Simulation summary

r2SCAN+rVV10 gives a ferroelectric o-phase (Pca21) Hf0.5Zr0.5O2 (001) layer between two grounded Ta-terminated TaC (111) contacts (8 cation planes thick, ordered alloy, rock-salt TaC strained to fit the film, abrupt single-domain model, polarization counted from cubic fluorite, polarized from bottom to top, with one O moved from the film's outermost layer into the electrode at the top interface, one per 79 Å², neutral cell) (remark: not checked against measurements; an electrode reconstructed; the defect may be spread over several sites) a post-relaxation distance between the moved O and the closest C of 2.94 Å.